{"formula": "a-InGaZnO4 (cooling rate 270 K/ps)", "case": "O atom (bonded to 2 In, 1 Ga and 1 Zn; 3.39 Å from the defect) at an O vacancy holding two H (charge 0; as two H on metals; the missing O was bonded to 2 In, 1 Ga and 1 Zn; nearest metals Ga at 1.8 Å, In at 2.2 Å, In at 2.3 Å, Zn at 2.3 Å and In at 3.6 Å)", "xc": "r2SCAN", "remark": "not checked against measurements; a learned potential made the glass; with the core hole its sign may differ", "initial-state O 1s core-level binding energy shift relative to the O average in the defect-free film [eV]": 0.07, "initial-state chemical shift of the O 1s XPS binding energy from the same atom's defect-free value [eV]": 0.15}